Formula & Symmetry & Case & Theory & Remark & Result \\
\hline
monoclinic HfO2 & P21/c & In on Hf's site next to Ta on Hf's site, in its lowest form at each charge & r²SCAN & the supercell may bias an open shell's anisotropy; not checked against measurements & minimum principal component of the elastic dipole tensor, charge state -1, Fermi level at the valence band maximum (positive for expansion) -0.7 eV; P2 (principal elastic dipole components ordered P1 ≤ P2 ≤ P3, positive = expansive), q = -1, EF = E_VBM 2.6 eV; P_max(q = -1, EF = E_VBM), largest eigenvalue of the elastic dipole tensor (positive = expansion) 5.5 eV \\
4H-SiC & - & defect pair of H in an interstitial position and a Si vacancy defect, in its lowest form at each charge & HSE & the spin is unsure; not checked against measurements & minimum principal component of the elastic dipole tensor, charge state -1, Fermi level at the valence band maximum (positive for expansion) 1.6 eV; P2 (principal elastic dipole components ordered P1 ≤ P2 ≤ P3, positive = expansive), q = -1, EF = E_VBM 1.6 eV; P_max(q = -1, EF = E_VBM), largest eigenvalue of the elastic dipole tensor (positive = expansion) 9.7 eV \\
alpha-Al₂O₃ & - & defect pair of La substituting for Al and Ga substituting for Al, in its lowest form at each charge & DD-r²SCAN & not checked against measurements & minimum principal component of the elastic dipole tensor for q = 0 (positive = expansive) 23.4 eV; intermediate eigenvalue of the elastic dipole tensor in charge state 0 (positive for lattice expansion) 42.4 eV; P1 in the 0 charge state (elastic dipole principal values ordered P1 ≥ P2 ≥ P3, positive for dilatation of the crystal) 42.9 eV \\